SnV4O9 in P4/n by r2SCAN+U -> rigidity modulus 40.4 GPa, elastic modulus (E) 97.2 GPa
MgCd4Ge2Te4Se3 in P3m1 by DFT-r2SCAN -> formation energy -0.56 eV per atom
KScS2 in R-3m, temperature: 300 by Boltzmann equation in PET-MAD, on a structure that the potential relaxed and DFT didn't -> relative weight of the Wigner coherence term in κ_lat at 300 K (BTE with an ML interatomic potential) 2.25 %, relative contribution of four-phonon processes to the scattering of heat-carrying modes at 300 K, from the Boltzmann transport equation with a machine-learned potential 8.8 %, phonon mean free path at 50% cumulative lattice thermal conductivity at 300 K (BTE, machine-learning potential) 12.4 nm, a-axis lattice thermal conductivity at 300 K (BTE, machine-learned potential) 6.97 W/(m K), bb component of the lattice thermal conductivity tensor at 300 K (BTE with MLIP force constants) 6.97 W/(m K), κph ∥ c (300 K, BTE, ML potential) 3.91 W/(m K)
Zr3Mo3Sb4Te10 in R3m by r2SCAN+rVV10 -> formation energy -0.47 eV per atom
Ca2Pt3In in R-3m by DFT-PBEsol -> atomic volume 19.5 Å³/atom
Co2Al2Si in P-3m1 by DFT-r2SCAN -> formation energy -0.45 eV per atom
ScNb3O6 in R32 by DFT-r2SCAN -> formation energy -2.93 eV per atom
Ba2CrOsO6 in Fm-3m, (111) surface by DFT-r2SCAN -> γ_surf 1.38 J m⁻²
CdInPS in R3m by DFT-HSE06 -> magnetization M 0.00 Bohr magnetons per atom
NaReO4 in I41/a by HSE06, on the structure from r2SCANh -> ε∞ (HSE06) 2.83
KCu2SiS2F3 (113) surface in P-4 by DFT-r2SCAN (remark: may be polar) -> γ_surf 0.32 J m⁻²
CoSiSe in P2_1/c by r2SCAN+rVV10 -> atomic volume 14.7 Å³/atom